First-principles data

monoclinic TiNi5 [C2/m, #12] by DFT (PBEsol) → volume 11.0 Å³ per atom
tetragonal CrPt4NiP [P4/mmm, #123] by PET-OMat-S (machine-learned potential) → volume 14.6 Å³ per atom